Relaxed structures from a DFT study of the reaction O-H* + O-Ta(OEt)4* → (O)2Ta(OEt)3* + EtOH (later ligand exchange; following O-H* + Ta(OEt)5 → O-Ta(OEt)4* + EtOH; the grafted Ta is bonded to one O and one OH of the surface) on amorphous SiO2 with 4.1 OH per nm²

They can include metastable forms, forms that only their symmetry keeps from distorting, and reference structures, such as a clean host or a free molecule. Many lattices were held, and may come from another functional. Learned potentials proposed many of the starting structures, and made any amorphous part.

A slab (6 C, 25 H, 63 O, 29 Si and 1 Ta atoms), relaxed in r2SCAN+rVV10 with the first 34 atoms held:
124
Lattice="12.0481 0 0 -0.1842 12.0409 0 0 0 27.5" pbc="T T F"
H 6.495 8.504 6
H 1.397 2.37 6.221
H 5.891 4.253 6.189
H 11.44 11.547 6.236
O 0.269 11.59 6.618
O 0.771 2.226 6.933
O 8.161 3.645 7.092
H 10.634 4.226 7.212
Si 6.606 3.958 7.436
Si 6.571 8.685 7.449
Si 0.771 0.764 7.654
O 7.192 10.182 7.744
H 2.94 4.14 7.884
Si 9.444 3.98 8.027
O 5.941 2.668 8.148
O 7.549 7.546 8.092
O 5.076 8.57 8.086
O 2.237 0.405 8.21
O 6.488 5.182 8.481
O 9.145 0.083 8.704
O 11.695 0.874 8.784
O 9.067 5.368 8.81
O 3.884 10.753 8.875
O 9.703 2.679 8.951
Si 7.654 6.183 8.968
Si 7.948 10.878 9
Si 3.326 0.06 9.346
Si 10.2 1.178 9.301
Si 4.285 9.267 9.312
O 8.806 9.659 9.647
O 2.968 8.441 9.835
O 6.863 11.426 10.101
O 5.329 9.28 10.562
O 2.308 11.819 10.685
Si 3.015 4.294 9.331
O 3.004 5.891 9.463
O 4.472 1.165 9.662
Si 5.367 2.517 9.671
O 4.388 3.752 9.99
O 1.814 3.58 10.157
O 7.316 6.417 10.533
Si 2.849 7.02 10.577
O 6.531 2.625 10.812
O 10.351 1.089 10.902
Si 9.2 9.472 11.214
O 1.409 6.787 11.29
O 10.69 9.985 11.498
O 11.736 3.269 11.55
O 4.137 7.028 11.578
Si 1.305 3.306 11.673
O 9.003 7.957 11.706
Si 7.111 11.492 11.703
O 9.052 3.181 11.763
Si 10.458 2.358 11.913
Si 4.962 8.402 11.911
O 7.964 0.864 12.044
Si 7.619 2.44 12.005
Si 7.655 7.084 11.958
Si 2.011 0.276 12.144
O 8.184 10.364 12.104
O 1.955 1.911 12.23
O 0.334 11.778 12.374
O 6.412 8.006 12.484
O 1.7 4.568 12.647
O 5.861 11.325 12.717
Si 1.177 6.115 12.757
Si 11.438 10.557 12.811
O 3.974 9.256 12.858
O 7.931 6.05 13.162
O 11.712 6.145 13.348
O 2.764 11.617 13.274
O 10.722 1.821 13.406
O 0.246 9.303 13.362
O 7.159 2.78 13.522
O 1.975 7.159 13.73
O 10.373 11.202 13.878
Si 3.369 10.271 13.965
Si 1.174 8.436 14.381
Si 5.947 11.305 14.367
Si 10.325 0.672 14.47
H 8.029 10.485 14.528
H 4.875 3.762 14.619
Si 8.216 6.502 14.712
O 9.695 7.193 14.724
O 8.77 0.937 14.821
Si 11.183 6.583 14.848
O 6.23 0.766 14.921
Si 7.421 1.866 14.866
H 3.281 3.058 14.928
O 2.289 9.485 14.893
O 7.14 10.309 14.866
O 4.575 10.697 14.94
H 7.064 8.446 15.054
C 4.03 3.757 15.314
H 3.591 4.758 15.332
O 7.111 7.507 15.306
O 0.145 7.739 15.427
O 8.248 5.187 15.647
O 11.27 0.749 15.78
O 11.186 5.302 15.844
H 10.294 4.955 15.988
O 7.402 2.768 16.165
H 11.312 1.575 16.269
H 4.903 2.329 16.68
C 4.47 3.335 16.698
O 5.435 4.248 17.221
Ta 7.303 4.46 17.188
H 9.079 7.98 17.303
H 3.625 3.335 17.394
H 10.849 3.126 17.656
H 8.758 1.702 17.849
H 6.659 8.035 17.9
O 7.278 6.106 18.069
C 8.773 7.975 18.352
O 8.379 3.621 18.495
C 7.362 7.444 18.497
C 9.072 2.39 18.643
C 10.566 2.636 18.595
H 11.11 1.691 18.684
H 8.825 9.002 18.724
H 9.477 7.364 18.922
H 10.881 3.295 19.406
H 7.039 7.477 19.545
H 8.783 1.958 19.607

A slab (6 C, 25 H, 63 O, 29 Si and 1 Ta atoms), relaxed in r2SCAN+rVV10 with the first 34 atoms held:
124
Lattice="12.0481 0 0 -0.1842 12.0409 0 0 0 27.5" pbc="T T F"
H 6.495 8.504 6
H 1.397 2.37 6.221
H 5.891 4.253 6.189
H 11.44 11.547 6.236
O 0.269 11.59 6.618
O 0.771 2.226 6.933
O 8.161 3.645 7.092
H 10.634 4.226 7.212
Si 6.606 3.958 7.436
Si 6.571 8.685 7.449
Si 0.771 0.764 7.654
O 7.192 10.182 7.744
H 2.94 4.14 7.884
Si 9.444 3.98 8.027
O 5.941 2.668 8.148
O 7.549 7.546 8.092
O 5.076 8.57 8.086
O 2.237 0.405 8.21
O 6.488 5.182 8.481
O 9.145 0.083 8.704
O 11.695 0.874 8.784
O 9.067 5.368 8.81
O 3.884 10.753 8.875
O 9.703 2.679 8.951
Si 7.654 6.183 8.968
Si 7.948 10.878 9
Si 3.326 0.06 9.346
Si 10.2 1.178 9.301
Si 4.285 9.267 9.312
O 8.806 9.659 9.647
O 2.968 8.441 9.835
O 6.863 11.426 10.101
O 5.329 9.28 10.562
O 2.308 11.819 10.685
Si 3.016 4.294 9.33
O 3.005 5.89 9.463
O 4.472 1.165 9.662
Si 5.367 2.517 9.671
O 4.388 3.752 9.99
O 1.814 3.578 10.155
O 7.316 6.417 10.534
Si 2.85 7.02 10.576
O 6.531 2.625 10.812
O 10.351 1.088 10.902
Si 9.199 9.472 11.215
O 1.41 6.786 11.288
O 10.69 9.984 11.499
O 11.737 3.269 11.552
O 4.137 7.028 11.578
Si 1.305 3.305 11.672
O 9.002 7.957 11.707
Si 7.111 11.492 11.703
O 9.052 3.181 11.763
Si 10.458 2.358 11.913
Si 4.962 8.402 11.911
O 7.964 0.864 12.047
Si 7.619 2.441 12.006
Si 7.655 7.083 11.959
Si 2.011 0.275 12.144
O 8.184 10.364 12.104
O 1.955 1.909 12.23
O 0.334 11.776 12.375
O 6.412 8.006 12.484
O 1.703 4.566 12.644
O 5.859 11.326 12.716
Si 1.179 6.113 12.754
Si 11.437 10.555 12.813
O 3.975 9.255 12.859
O 7.929 6.049 13.163
O 11.714 6.139 13.345
O 2.763 11.616 13.274
O 10.722 1.819 13.406
O 0.243 9.302 13.367
O 7.16 2.782 13.523
O 1.976 7.158 13.727
O 10.37 11.201 13.877
Si 3.369 10.27 13.965
Si 1.174 8.433 14.381
Si 5.947 11.307 14.366
Si 10.324 0.671 14.471
H 8.03 10.488 14.525
H 4.852 3.804 14.587
Si 8.216 6.503 14.713
O 9.699 7.184 14.724
O 8.772 0.943 14.828
Si 11.187 6.574 14.847
O 6.231 0.768 14.92
Si 7.421 1.869 14.868
H 3.261 3.085 14.879
O 2.289 9.482 14.893
O 7.142 10.313 14.864
O 4.574 10.698 14.939
H 7.072 8.455 15.048
C 4.003 3.785 15.277
H 3.556 4.782 15.305
O 7.119 7.517 15.304
O 0.148 7.73 15.427
O 8.237 5.191 15.652
O 11.274 0.741 15.779
O 11.19 5.292 15.84
H 10.299 4.942 15.984
O 7.394 2.772 16.167
H 11.291 1.554 16.291
H 4.875 2.344 16.632
C 4.439 3.349 16.658
O 5.401 4.26 17.191
Ta 7.268 4.468 17.183
H 9.286 7.742 17.331
H 3.592 3.341 17.352
H 10.748 3.088 17.647
H 6.874 8.106 17.849
H 8.649 1.691 17.911
O 7.247 6.118 18.057
C 8.95 7.789 18.369
O 8.304 3.627 18.522
C 7.479 7.442 18.475
C 10.48 2.619 18.602
H 11.016 1.671 18.7
C 8.985 2.392 18.684
H 9.126 8.805 18.733
H 9.552 7.098 18.965
H 10.818 3.293 19.392
H 7.13 7.53 19.511
H 8.71 1.985 19.663

A slab (6 C, 25 H, 63 O, 29 Si and 1 Ta atoms), relaxed in r2SCAN+rVV10 with the first 34 atoms held:
124
Lattice="12.0481 0 0 -0.1842 12.0409 0 0 0 27.5" pbc="T T F"
H 6.495 8.504 6
H 1.397 2.37 6.221
H 5.891 4.253 6.189
H 11.44 11.547 6.236
O 0.269 11.59 6.618
O 0.771 2.226 6.933
O 8.161 3.645 7.092
H 10.634 4.226 7.212
Si 6.606 3.958 7.436
Si 6.571 8.685 7.449
Si 0.771 0.764 7.654
O 7.192 10.182 7.744
H 2.94 4.14 7.884
Si 9.444 3.98 8.027
O 5.941 2.668 8.148
O 7.549 7.546 8.092
O 5.076 8.57 8.086
O 2.237 0.405 8.21
O 6.488 5.182 8.481
O 9.145 0.083 8.704
O 11.695 0.874 8.784
O 9.067 5.368 8.81
O 3.884 10.753 8.875
O 9.703 2.679 8.951
Si 7.654 6.183 8.968
Si 7.948 10.878 9
Si 3.326 0.06 9.346
Si 10.2 1.178 9.301
Si 4.285 9.267 9.312
O 8.806 9.659 9.647
O 2.968 8.441 9.835
O 6.863 11.426 10.101
O 5.329 9.28 10.562
O 2.308 11.819 10.685
Si 3.011 4.294 9.329
O 2.991 5.89 9.462
O 4.471 1.167 9.663
Si 5.363 2.521 9.671
O 4.385 3.757 9.988
O 1.812 3.57 10.15
O 7.324 6.423 10.534
Si 2.845 7.02 10.577
O 6.521 2.634 10.819
O 10.345 1.093 10.903
Si 9.2 9.477 11.216
O 1.408 6.79 11.296
O 11.737 3.273 11.547
O 10.687 9.998 11.501
O 4.138 7.021 11.572
Si 1.307 3.303 11.67
O 9.006 7.965 11.716
Si 7.107 11.491 11.703
O 9.044 3.187 11.759
Si 10.453 2.369 11.905
Si 4.962 8.395 11.908
O 7.948 0.869 12.047
Si 7.613 2.447 12.007
Si 7.661 7.085 11.965
Si 2.011 0.274 12.144
O 8.187 10.373 12.106
O 1.955 1.908 12.229
O 0.331 11.786 12.374
O 6.411 8.002 12.485
O 1.713 4.563 12.638
O 5.854 11.312 12.713
Si 1.18 6.106 12.759
Si 11.443 10.559 12.813
O 3.966 9.243 12.853
O 7.942 6.049 13.16
O 0.255 9.304 13.349
O 2.758 11.605 13.273
O 10.711 1.832 13.398
O 11.72 6.117 13.356
O 7.167 2.778 13.536
O 1.974 7.151 13.735
O 10.392 11.203 13.9
Si 3.36 10.255 13.96
Si 1.162 8.428 14.378
Si 5.939 11.285 14.361
Si 10.333 0.682 14.463
H 8.037 10.529 14.57
Si 8.207 6.449 14.732
O 8.765 0.899 14.803
Si 7.419 1.824 14.846
O 9.709 7.077 14.812
O 6.214 0.751 14.911
Si 11.215 6.514 14.878
O 2.283 9.472 14.896
O 7.144 10.31 14.866
O 4.571 10.672 14.935
H 7.144 8.458 15.048
H 5.294 5.298 15.304
O 7.145 7.52 15.303
O 0.13 7.742 15.42
O 8.087 5.131 15.629
O 11.263 0.843 15.779
O 11.352 5.21 15.812
H 3.75 6.005 15.788
H 11.536 1.737 16.002
C 4.582 5.382 16.13
O 7.405 2.674 16.195
H 4.194 4.388 16.366
H 10.672 5.092 16.514
H 5.625 7.004 17.094
Ta 7.774 4.191 17.3
C 5.23 6.016 17.338
O 9.553 4.818 17.778
O 6.322 5.225 17.827
H 8.797 0.695 18.031
H 7.029 0.595 18.067
H 4.522 6.104 18.168
C 7.924 0.664 18.689
O 7.772 3.074 18.828
H 11.293 4.97 18.825
C 10.24 4.748 19.031
H 7.805 11.803 19.304
H 10.175 3.725 19.419
C 7.868 1.889 19.58
H 9.72 6.753 19.616
C 9.662 5.738 20.017
H 7 1.843 20.249
H 8.764 1.946 20.213
H 8.614 5.505 20.227
H 10.216 5.705 20.959

A slab (6 C, 25 H, 63 O, 29 Si and 1 Ta atoms), relaxed in r2SCAN+rVV10 with the first 34 atoms held:
124
Lattice="12.0481 0 0 -0.1842 12.0409 0 0 0 27.5" pbc="T T F"
H 6.495 8.504 6
H 1.397 2.37 6.221
H 5.891 4.253 6.189
H 11.44 11.547 6.236
O 0.269 11.59 6.618
O 0.771 2.226 6.933
O 8.161 3.645 7.092
H 10.634 4.226 7.212
Si 6.606 3.958 7.436
Si 6.571 8.685 7.449
Si 0.771 0.764 7.654
O 7.192 10.182 7.744
H 2.94 4.14 7.884
Si 9.444 3.98 8.027
O 5.941 2.668 8.148
O 7.549 7.546 8.092
O 5.076 8.57 8.086
O 2.237 0.405 8.21
O 6.488 5.182 8.481
O 9.145 0.083 8.704
O 11.695 0.874 8.784
O 9.067 5.368 8.81
O 3.884 10.753 8.875
O 9.703 2.679 8.951
Si 7.654 6.183 8.968
Si 7.948 10.878 9
Si 3.326 0.06 9.346
Si 10.2 1.178 9.301
Si 4.285 9.267 9.312
O 8.806 9.659 9.647
O 2.968 8.441 9.835
O 6.863 11.426 10.101
O 5.329 9.28 10.562
O 2.308 11.819 10.685
Si 3.012 4.293 9.331
O 2.991 5.889 9.466
O 4.47 1.167 9.662
Si 5.366 2.519 9.672
O 4.387 3.756 9.989
O 1.812 3.573 10.155
O 7.322 6.425 10.533
Si 2.848 7.021 10.58
O 6.524 2.627 10.821
O 10.348 1.092 10.902
Si 9.205 9.479 11.213
O 1.413 6.79 11.305
O 10.692 10 11.493
O 11.735 3.272 11.552
O 4.142 7.023 11.573
Si 1.305 3.302 11.673
O 9.012 7.965 11.711
Si 7.109 11.489 11.703
O 9.043 3.182 11.766
Si 10.452 2.364 11.91
Si 4.965 8.398 11.909
O 7.955 0.863 12.049
Si 7.611 2.44 12.017
Si 7.664 7.09 11.958
Si 2.015 0.275 12.146
O 8.189 10.368 12.104
O 1.957 1.909 12.232
O 0.338 11.782 12.381
O 6.415 8.005 12.485
O 1.71 4.561 12.647
O 5.858 11.304 12.711
Si 1.183 6.106 12.767
Si 11.44 10.561 12.811
O 3.965 9.242 12.853
O 7.955 6.051 13.151
O 0.247 9.3 13.346
O 2.771 11.614 13.271
O 10.716 1.822 13.4
O 11.717 6.11 13.365
O 7.157 2.769 13.538
O 1.966 7.152 13.749
O 10.378 11.2 13.887
Si 3.367 10.262 13.96
Si 1.163 8.44 14.381
Si 5.95 11.278 14.361
Si 10.327 0.676 14.466
H 8.033 10.471 14.51
Si 8.212 6.449 14.72
O 8.771 0.924 14.826
H 4.968 3.988 14.809
O 9.708 7.096 14.813
O 6.226 0.738 14.911
Si 7.413 1.842 14.876
Si 11.216 6.543 14.869
O 2.279 9.489 14.891
O 7.149 10.288 14.855
O 4.579 10.668 14.935
H 3.319 3.402 15.065
H 7.096 8.422 15.055
O 7.128 7.484 15.308
O 0.121 7.765 15.425
C 4.124 3.998 15.505
H 3.773 5.028 15.612
O 8.153 5.111 15.599
O 11.287 0.791 15.766
O 11.368 5.22 15.799
H 11.468 1.676 16.094
O 7.357 2.707 16.197
H 4.888 2.394 16.736
H 10.958 5.24 16.668
C 4.526 3.423 16.847
Ta 7.413 4.397 17.223
H 8.996 8.126 17.298
O 5.55 4.211 17.45
H 3.68 3.42 17.542
H 9.206 1.707 17.656
H 6.595 7.857 17.905
O 7.488 6.041 18.118
C 8.692 8.116 18.347
O 8.627 3.539 18.402
C 7.376 7.386 18.514
C 8.975 2.175 18.62
H 6.96 1.421 18.687
H 8.59 9.153 18.679
H 9.477 7.641 18.941
H 9.883 2.174 19.233
C 7.856 1.429 19.313
H 8.152 0.392 19.496
H 7.054 7.401 19.562
H 7.614 1.895 20.271
